{"compound": "monoclinic HfO2", "space_group": "P21/c", "system": "interstitial Mo, charge +1, spin 1/2, about C1 symmetry, nucleus: Mo with 6 O at 2.10 to 2.23 Å and 3 Hf at 2.58 to 2.70 Å, part of the defect and with the most spin", "method": "DD-PBE0 on HSE06 geometries", "remark": "transition-metal guests' couplings missed their lab check; the orbital term is left out, and may be large", "isotropic ⁹⁵Mo hyperfine coupling a [MHz]": -31.1, "axial ⁹⁵Mo hyperfine coupling b (A∥ = a + 2b) [MHz]": -20.1}